Computed values

DFT-PBEsol gives Co2Pd (space group Immm, no. 71) (-1.5% equibiaxial strain in (001)) a mean atomic volume of 12 Å3/atom.
DFT-PBE gives BiKO2 (space group R-3m, no. 166) (under an applied pressure of 15 GPa) a volumetric strain of -14.38 %.
DFT-PBEsol gives ClPSb2 (space group P3m1, no. 156) (under an applied pressure of 3 GPa) a calculated E_gap of 0.0 eV.
HSE06@PBE predicts that MgO2Sn (space group P4mm, no. 99) has a calculated E_gap of 2.3 eV.
DFT-PBE gives MoSi4Ti (space group F222, no. 22) (ε_[001] = +4.5%, uniaxial) a maximum distance from Ti to its first-shell neighbors of 3.240 angstrom and a mean lateral strain ε_lat of -1.276 %.
DFT-PBE gives CuRh (space group Cm, no. 8) a mean atomic volume of 13 Å3/atom.
DFT-PBE predicts that NiPtSi (space group F-43m, no. 216) has a mean atomic volume of 14 Å3/atom.
When Zn (P63/mmc) is measured, a = 2.66, c = 4.937 Å (hcp). DFT-PBEsol predicts that hcp Zn (space group P63/mmc) (remark: doubtful) has a c of 4.854 angstrom.